DFT results

B3LYP-D4/C-PCM predicts that the second transition state in the aqueous oxidation of the Si-Sb bond of Si(OH)3-SbH2 (a cluster model of antimony-doped silicon) by HO2⁻ (3 further explicit waters, etchant at 1 mol/L, multistep oxidation; at this point: Sb-O forms, Si-Sb breaks, O-O breaks and H transfer) has a d(Si–Sb) for the bond to the leaving group of 2.922 Å and an abs(ν_imag) of 209 cm-1.